[ωB97M-V//r²SCAN+rVV10] 6-coordinate surface site on α-AlF3(01-12), reaction Al* + 3 F* + H(Me2amd)(g) → Al vacancy + AlF2(Me2amd)(g) + HF(g) (Me2amd = N,N'-dimethylacetamidinate) at a top Al atom (originally bonded to 6 F), 1.92 nm² cell (remark: r2SCAN+rVV10 missed its lab check on which materials etch): ΔE_rxn per atom removed (overall reaction) = 5.13 eV
[ωB97M-V//r²SCAN+rVV10] fluorinated m-ZrO2(-111) with 18.0 F/nm², reaction Zr* + 4 F* + 4 H2O(g) → Zr vacancy + Zr(OH)4(g) + 4 HF(g) at a top Zr atom (originally bonded to 6 F; already out on the surface, 6.4 Å from its lattice site), in a rebuilt form of the surface, 1.33 nm² cell (remark: r2SCAN+rVV10 missed its lab check on which materials etch; the surface has many rebuilt forms, and lower ones may exist; the surface is metastable, as it has a lower form): ΔE_rxn per atom removed (overall reaction) = 4.77 eV